Simulation summary

Crystal	Symmetry	Functional	Magnetization M [Bohr magnetons per atom]
Cs4 Se3 Zn1	P2_1/m	r2SCAN	0.0